Computed values

| compound | symmetry | functional | remark | result | observed |
|---|---|---|---|---|---|
| KSi | P-43n | r2SCAN | - | calculated density 1.78 g cm⁻³; signed distance to the hull of all other phases (positive above) -124 meV per atom; cohesive energy 2.90 eV/atom | - |
| KMn3O6 | Cmcm | PBE | - | cell volume per atom 15 Å3/atom | - |
| MnCoBe4 | P63mc | HSE06 | - | computed band gap 0.0 eV | - |
| BaZn2Ga2 | I4/mmm | r2SCAN | - | calculated density 6.15 g cm⁻³; cohesive energy 2.49 eV/atom; electronic DOS g(EF) 0.429 per eV per atom | - |
| MnTiO4 | Cmmm | r2SCAN+rVV10 | - | net spin moment 0.0 μB per atom | - |
| MnMo2O7 | C2/m | r2SCAN+U | - | computed minimum direct band gap 1.51 eV | - |
| Li2CoF6 | P42/mnm | r2SCAN+U | - | calculated density 3.48 g cm⁻³; signed distance to the hull of all other phases (positive above) -65 meV per atom | - |
| Cu3Se2S6 | R-3 | r2SCAN+rVV10 | - | net spin moment 0.0 μB per atom | - |
| Eu3SnI8 | Pm | r2SCAN+U, with Eu²⁺ and U = 5 eV | - | bottom of the unoccupied 4f states (r2SCAN+U) 9.9 eV; position of the highest occupied 4f level (r2SCAN+U) -0.4 eV | - |
| B1 RbBr | - | HSE06 | - | computed band gap 5.4 eV | band gap = 7.2 eV (rock salt, mostly low-temperature values) |
| Ba5PdPb4 | P-1 | r2SCAN | - | net spin moment 0.0 μB per atom | - |
| Cu3ScS3 | C2/m | HSE06 | - | computed band gap 1.4 eV | Cu3ScS3 (trigonal, P-3): band gap = 1.86 eV (thermal gap from conductivity) |
| Rb2FeO3 | Ama2 | r2SCAN+U | - | net spin moment 0.0 μB per atom | - |
| LiGeTaO5 | Cc | HSE06 | - | computed band gap 5.3 eV | - |
| ZrGa4 | Cmmm | PBE | - | ΔEf -0.3 eV/atom | - |
| NaLaNiWO6 | P21/m | r2SCAN+U | the magnetic order is undecided | maximum local magnetic moment 1.71 Bohr magnetons; μ0M 0.00 T; energy gain of the FM state over the most stable alternative spin configuration -6 meV per magnetic atom | - |